When ion-pair production in the gas phase (e + SiH(SiH3)2 → SiH3⁺ + SiH3SiH⁻ + e) is calculated with B2GP-PLYP-D3(BJ)//ωB97X-D3(BJ) (remark: not checked against measurements), the thermochemical threshold at 0 K is 9.07 eV.
We ran HSE06 ΔSCF on r²SCAN+rVV10 geometries on a Ru atom (in C7H9Ru; bonded to 5 C, and to 3 O and Hf of the surface) of the adsorbed product of the step O-H* + Ru(EtCp)2 → O-Ru(EtCp)* + EtCpH on hydroxylated monoclinic HfO2(-111), with 2.3 terminal OH and 2.3 bridging OH per nm² (coverage 0.76 per nm²) (remark: its lab check passed, but had no case like this; its calibration, in a metal, may not carry over; the product may have lower forms; less sure for a transition metal in a compound) and found that its EB(Ru 3d5/2) (adsorbate-free surface E_vac = 0, calibrated to one experimental line) is 285.87 eV.